First-principles data

With RPBE, we obtain for a single Ta atom adsorbed on the Ru(0001) surface at a biaxial tensile strain of 3% (remark: the same calculation in r2SCAN+rVV10 missed its lab check on metal adatoms) an E_ads (vs. isolated atom, negative = bound) of -7.388 eV.
Calculations on one Ge atom adsorbed on the (111) face of TiN terminated by NH in place of every atom of the next N plane with rev-vdW-DF2 (remark: not checked against measurements; an idealized termination) yield an E_ads (vs. isolated atom, negative = bound) of -3.230 eV.
Calculations on a single Ti adatom on Pt(111) under 1.5% of biaxial tension with RPBE (remark: the same calculation in r2SCAN+rVV10 missed its lab check on metal adatoms; the program warned about an electronic state) yield an E_ads (vs. isolated atom, negative = bound) of -6.454 eV.
Calculations on a Cl adatom on Ir(100) with RPBE (remark: not checked against measurements) yield an E_ads (vs. isolated atom, negative = bound) of -2.974 eV.
Calculations on a Mg adatom on Al(111) with RPBE (remark: the same calculation in r2SCAN+rVV10 missed its lab check on metal adatoms) yield an E_ads (vs. isolated atom, negative = bound) of -0.816 eV.
Calculations on a Si adatom on Rh(100) with RPBE (remark: not checked against measurements) yield an E_ads (vs. isolated atom, negative = bound) of -6.141 eV.
With r2SCAN+rVV10, we obtain for an isolated Ni adatom on strained Cu(100) (in-plane ε_xx = ε_yy = −1.5%) (remark: this method missed its lab check on metal adatoms) an E_ads (vs. isolated atom, negative = bound) of -3.407 eV.